We ran PBEsol+DMFT on AlGaV2O8 [C2/m, no. 12] and found that its largest lasting moment of a d shell in the paramagnet is 0.000 μB and its largest instantaneous moment of a d shell is 1.474 μB.
We ran PBEsol+DMFT on Hf2Ti2CN2 [Imm2] and found that its largest lasting moment of a d shell in the paramagnet is 0.169 μB, its largest instantaneous moment of a d shell is 1.545 μB and its mass enhancement of the quasiparticles is 1.123.
We ran PBEsol+DMFT on TiAl2Si [I-4m2, no. 119] (on the lattice of ZrAl2Si) and found that its largest lasting moment of a d shell in the paramagnet is 0.102 μB, its largest instantaneous moment of a d shell is 1.654 μB and its mass enhancement of the quasiparticles is 1.125.
We ran PBEsol+DMFT on Mn2B2Si [Cmmm] (-2.4% biaxial strain in the (001) plane) and found that its largest lasting moment of a d shell in the paramagnet is 0.446 μB, its largest instantaneous moment of a d shell is 1.842 μB and its mass enhancement of the quasiparticles is 1.550.
When VSe2 [R3m, no. 160] is calculated with PBEsol+DMFT, the largest lasting moment of a d shell in the paramagnet is 0.583 μB, the largest instantaneous moment of a d shell is 1.872 μB and the mass enhancement of the quasiparticles is 1.609.
We ran PBEsol+DMFT on Nb3Co2Mg3 [P-62m, no. 189] and found that its largest lasting moment of a d shell in the paramagnet is 0.275 μB, its largest instantaneous moment of a d shell is 1.791 μB and its mass enhancement of the quasiparticles is 1.373.
We ran PBEsol+DMFT on Co2Al3Si [Pn-3m, no. 224] and found that its largest lasting moment of a d shell in the paramagnet is 0.122 μB, its largest instantaneous moment of a d shell is 1.290 μB and its mass enhancement of the quasiparticles is 1.219.
We ran PBEsol+DMFT on Ca2RuGa3 [R-3m, no. 166] and found that its largest lasting moment of a d shell in the paramagnet is 0.137 μB, its largest instantaneous moment of a d shell is 1.438 μB and its mass enhancement of the quasiparticles is 1.095.
We ran PBEsol+DMFT on HfZrNiS4 [Cm, no. 8] (+1% biaxial strain in the (001) plane) and found that its largest lasting moment of a d shell in the paramagnet is 0.032 μB and its largest instantaneous moment of a d shell is 0.998 μB.
When VTl2F4 [I4/mmm, no. 139] (+2.4% biaxial strain in the (001) plane) is calculated with PBEsol+DMFT, the largest lasting moment of a d shell in the paramagnet is 2.958 μB and the largest instantaneous moment of a d shell is 2.998 μB.
We ran PBEsol+DMFT on Sc3TiCu4 [P4/mmm, no. 123] and found that its largest lasting moment of a d shell in the paramagnet is 0.555 μB, its largest instantaneous moment of a d shell is 1.728 μB and its mass enhancement of the quasiparticles is 1.252.
We ran PBEsol+DMFT on FeAl [Pm-3m, no. 221] and found that its largest lasting moment of a d shell in the paramagnet is 0.579 μB, its largest instantaneous moment of a d shell is 1.730 μB and its mass enhancement of the quasiparticles is 1.712.
When TcNiPdSe6 [P312] is calculated with PBEsol+DMFT, the largest lasting moment of a d shell in the paramagnet is 1.504 μB and the largest instantaneous moment of a d shell is 2.220 μB.
When CdCu3O4 [R3m, no. 160] is calculated with PBEsol+DMFT, the largest lasting moment of a d shell in the paramagnet is 0.941 μB and the largest instantaneous moment of a d shell is 0.976 μB.
We ran PBEsol+DMFT on Fe5Ni3 [R32, no. 155] and found that its largest lasting moment of a d shell in the paramagnet is 2.188 μB and its largest instantaneous moment of a d shell is 2.561 μB.
When NbTaW2Si2 [Fmm2, no. 42] is calculated with PBEsol+DMFT, the largest lasting moment of a d shell in the paramagnet is 0.106 μB, the largest instantaneous moment of a d shell is 1.719 μB and the mass enhancement of the quasiparticles is 1.024.
We ran PBEsol+DMFT on CaPd3B [P4mm, no. 99] and found that its largest lasting moment of a d shell in the paramagnet is 0.008 μB, its largest instantaneous moment of a d shell is 0.693 μB and its mass enhancement of the quasiparticles is 1.008.
We ran PBEsol+DMFT on V4SnTe8 [F-43m, no. 216] and found that its largest lasting moment of a d shell in the paramagnet is 1.273 μB, its largest instantaneous moment of a d shell is 2.255 μB and its mass enhancement of the quasiparticles is 2.830.
We ran PBEsol+DMFT on La2Cr2O3S2 [I4/mmm] (remark: not the ground state) and found that its largest lasting moment of a d shell in the paramagnet is 3.815 μB and its largest instantaneous moment of a d shell is 3.886 μB.
When VHf2S2Se4 [C2, no. 5] is calculated with PBEsol+DMFT, the largest lasting moment of a d shell in the paramagnet is 1.216 μB, the largest instantaneous moment of a d shell is 2.029 μB and the mass enhancement of the quasiparticles is 2.110.
When Mg2Ni4AsP3 [Amm2, no. 38] (+3.6% shear strain between [100] and [001]) is calculated with PBEsol+DMFT, the largest lasting moment of a d shell in the paramagnet is 0.055 μB, the largest instantaneous moment of a d shell is 0.956 μB and the mass enhancement of the quasiparticles is 1.184.
We ran PBEsol+DMFT on Ti3GaC [Pm-3m] and found that its largest lasting moment of a d shell in the paramagnet is 0.133 μB, its largest instantaneous moment of a d shell is 1.598 μB and its mass enhancement of the quasiparticles is 1.209.
We ran PBEsol+DMFT on Ta2V3C2N3 [P3m1] and found that its largest lasting moment of a d shell in the paramagnet is 0.224 μB, its largest instantaneous moment of a d shell is 1.721 μB and its mass enhancement of the quasiparticles is 1.204.
When MnFePt [Imm2, no. 44] is calculated with PBEsol+DMFT (remark: not the ground state), the largest lasting moment of a d shell in the paramagnet is 3.370 μB and the largest instantaneous moment of a d shell is 3.580 μB.
We ran PBEsol+DMFT on FeB-type TiSi [Pnma] (+0.5% biaxial strain in the (001) plane) and found that its largest lasting moment of a d shell in the paramagnet is 0.039 μB, its largest instantaneous moment of a d shell is 1.638 μB and its mass enhancement of the quasiparticles is 1.137.
When Ti4N [Cmmm, no. 65] is calculated with PBEsol+DMFT, the largest lasting moment of a d shell in the paramagnet is 0.143 μB, the largest instantaneous moment of a d shell is 1.630 μB and the mass enhancement of the quasiparticles is 1.232.
When ZrRu4Si3 [P4/mmm] is calculated with PBEsol+DMFT, the largest lasting moment of a d shell in the paramagnet is 0.056 μB, the largest instantaneous moment of a d shell is 1.426 μB and the mass enhancement of the quasiparticles is 1.090.
When CrB3 [R-3m] (on the lattice of WB3) is calculated with PBEsol+DMFT, the largest lasting moment of a d shell in the paramagnet is 0.360 μB and the largest instantaneous moment of a d shell is 2.000 μB.
When TiCrNiAl [F-43m] is calculated with PBEsol+DMFT, the largest lasting moment of a d shell in the paramagnet is 2.276 μB and the largest instantaneous moment of a d shell is 2.834 μB.
We ran PBEsol+DMFT on TiGe [Cmcm, no. 63] and found that its largest lasting moment of a d shell in the paramagnet is 0.080 μB, its largest instantaneous moment of a d shell is 1.559 μB and its mass enhancement of the quasiparticles is 1.141.
When Ni2AuGa [P4/mmm, no. 123] is calculated with PBEsol+DMFT, the largest lasting moment of a d shell in the paramagnet is 0.085 μB, the largest instantaneous moment of a d shell is 0.988 μB and the mass enhancement of the quasiparticles is 1.478.
We ran PBEsol+DMFT on ScTiB4 [P6/mmm] (1 + 1 superlattice) and found that its largest lasting moment of a d shell in the paramagnet is 0.037 μB, its largest instantaneous moment of a d shell is 1.539 μB and its mass enhancement of the quasiparticles is 1.044.